amorphous In-Ga oxide (In:Ga = 2:1), In atom (bonded to 5 O; to 6 O without the defect; 2.48 Å from the defect) at an O vacancy holding one H (charge +1; as H on metal; the missing O was bonded to 4 In; nearest metals In at 2.0 Å, In at 2.3 Å, In at 2.4 Å, In at 2.5 Å and In at 3.3 Å) / r2SCAN (remark: such values missed their lab check, which had only other elements; a learned potential made the glass; includes a lasting rearrangement of the glass) / ¹¹⁵In quadrupolar coupling constant C_Q -221 MHz / electric field gradient asymmetry parameter 0.35
In-Ga-Zn oxide (amorphous, 3:2:1 metal atomic ratio), In atom (bonded to 6 O; 3.66 Å from the defect) at an O vacancy holding one H (charge -1; as H on metal; the missing O was bonded to 1 In, 2 Ga and 1 Zn; nearest metals Ga at 1.8 Å, In at 1.9 Å, Ga at 2.3 Å, Zn at 2.3 Å and Ga at 3.5 Å) / LAK on r2SCAN geometries (remark: such values missed their lab check, which had only other elements; a learned potential made the glass; metals trap two of the electrons, and in HSE06 such forms are almost never as stable as charge +1) / ¹¹⁵In quadrupolar coupling constant C_Q -117 MHz